First-principles data

Crystal & System & Functional & Remark & out-of-plane distance between metal-ion layers 1 and 2, numbered from the termination with the higher vacuum level [Å] & out-of-plane distance between metal-ion layers 2 and 3, numbered from the termination with the higher vacuum level [Å] & out-of-plane distance between metal-ion layers 3 and 4, numbered from the termination with the higher vacuum level [Å] & out-of-plane distance between metal-ion layers 4 and 5, numbered from the termination with the higher vacuum level [Å] & out-of-plane distance between metal-ion layers 5 and 6, numbered from the termination with the higher vacuum level [Å] & out-of-plane distance between metal-ion layers 6 and 7, numbered from the termination with the higher vacuum level [Å] \\
\hline
unsupported (101) nanosheet comprising 8 cationic layers of t-ZrO2 (P42/nmc) & indexed with a = 3.6 Å, b = 3.6 Å, c = 5.2 Å, 4 × (O → 2 F) per 45 Å² surface cell on each side & r2SCAN+rVV10 & not checked against measurements; it may have no barrier to the lower form; only metastable & 3.091 & 2.981 & 2.963 & 2.961 & 2.973 & 2.987 \\